First-principles data

Pd [Fm-3m], interstitial fluorine diffusion, at the highest saddle for diffusion in three dimensions, F next to 4 Pd | DFT (r2SCAN) (remark: run without spin, though r2SCAN would give the crystal moments; rough, from a coarse k-mesh) | relaxation volume 16.9 Å³
a-InGaZnO4 obtained at a quenching rate of 3 K ps⁻¹, Zn atom (bonded to 4 O at 1.90 to 2.11 Å), defect-free, quenched sample 6 | HSE06 on r²SCAN geometries (remark: such values missed their lab check; a learned potential made the glass) | quadrupole coupling C_Q of ⁶⁷Zn 25.9 MHz
Si2H6 adsorbed on bare InP(110), coverage 0.68 per nm², intact | r²SCAN+rVV10 (remark: some Bader basins are ill defined) | net Bader charge on the adsorbate -0.01 e
vacancy-compensated 12.5 cation% Al-doped ZrO2 in the polar Pca21 structure (3.12% of O sites vacant, dopants grouped on neighbouring cation sites), stress-free, Zr28Al4O62 cell, uniform polarization reversal with the polar and spacer layers swapping roles | DFT-LDA (remark: the same calculation in r2SCAN+rVV10 missed its lab check; real films switch at far lower fields) | intrinsic coercive field from the path's steepest slope (forward) 9.2 MV/cm | intrinsic coercive field from the path's steepest slope (backward) 8.0 MV/cm
wurtzite GaN [P63mc], Fe on Ga's site next to Ge on Ga's site, net spin 5 μB at charge +1 and 4 μB at charge 0 | DFT (r2SCAN) (remark: this method missed its lab check) | transition level above valence band (+1/0) 1.97 eV | transition level below conduction band (+1/0) 0.40 eV
a-In2O3, In atom (bonded to 5 O; 3.92 Å from the defect) at an O vacancy (charge +2; the missing O was bonded to 4 In; nearest metals In at 2.2 Å, In at 2.6 Å, In at 2.7 Å, In at 2.8 Å and In at 3.6 Å) | DFT (r2SCAN) (remark: such values missed their lab check, which had only other elements; a learned potential made the glass; includes a lasting rearrangement of the glass) | quadrupole coupling C_Q of ¹¹⁵In 188 MHz | field-gradient asymmetry η 0.53
reaction Zr(CH3CH(CH2)CH3)Cl3* → Zr(CH3C(CH2)CH3)Cl3* + H* on Al-terminated D023-ZrAl3(110) | rev-vdW-DF2 (remark: this method puts whole depositions too far uphill) | reaction energy (each species adsorbed separately) 0.04 eV
β-SiC, point defect Fe_Si, 3C polytype, charge -1, spin 5/2, about Td symmetry, nucleus: Fe with 4 C at 2.00 to 2.01 Å, part of the defect and with the most spin | DD-PBE0 on HSE06 geometries (remark: transition-metal guests' couplings missed their lab check; the orbital term is left out, and may be large) | isotropic ⁵⁷Fe hyperfine coupling a -9.61 MHz | axial ⁵⁷Fe hyperfine coupling b (A∥ = a + 2b) 0.00 MHz
shorted capacitor of wurtzite Al0.67Sc0.33N (0001) on Al(111) and under Ru(0001), 8 cation planes thick, ordered alloy with zigzag chains of the rarer cation, fcc Al and hcp Ru strained to fit the film, abrupt single-domain model, polarized toward the top interface, planes counted from the interface that the polarization points away from | r²SCAN+rVV10 (remark: not checked against measurements; an electrode reconstructed) | out-of-plane polar cation-anion offset in cation plane 1 0.51 Å | out-of-plane polar cation-anion offset in cation plane 2 0.53 Å | out-of-plane polar cation-anion offset in cation plane 3 0.53 Å | out-of-plane polar cation-anion offset in cation plane 4 0.53 Å | out-of-plane polar cation-anion offset in cation plane 5 0.53 Å | out-of-plane polar cation-anion offset in cation plane 6 0.53 Å
otherwise clean InN(10-10), reaction GeH4(g) + NH2* → NH(GeH3)* + H2(g) (exchange with a surface group; the two bonds swap partners) at a surface In atom, a neighbouring N bears H, 1.61 nm² cell | r²SCAN+rVV10 (remark: not checked against measurements; the surface rearranged as it relaxed) | activation barrier (from an intermediate) 1.05 eV | transition-state energy (relative to the separated reactants) 0.27 eV | reverse barrier (from an intermediate) 0.96 eV
HfO2(001) (monoclinic, hydroxylated, bridging OH at 7.6 nm⁻²), Si atom (in Cl5Si2; bonded to 2 Cl and Si, and to 3 O of the surface) of the adsorbed product of the step O-H* + Si2Cl6 → O-Si(SiCl3)Cl2* + HCl (SiCl3 = trichlorosilyl), coverage 0.95 per nm² | HSE06 ΔSCF on r²SCAN+rVV10 geometries (remark: not checked against measurements; the product may have lower forms) | core-level Si 2p3/2 binding-energy shift (relative to Si bonded to 3 Cl and Si in gaseous Si2Cl6) -1.96 eV
uptake of one C3H7NO3 molecule by [Hf(OH)4(H2O)2](aq) to produce [Hf(C3H6NO3)(OH)3(H2O)](aq) with loss of 2 H2O, ligand, in any protonation state: L-serinate | DLPNO-CCSD(T)/CBS//B3LYP-D4 plus ωB97M-V/SMD solvation with no outer waters (remark: not checked against measurements, and ωB97M-V/SMD's mean absolute error on binding constants is 9.3 log units) | log10 of the equilibrium constant at 25 °C 4.0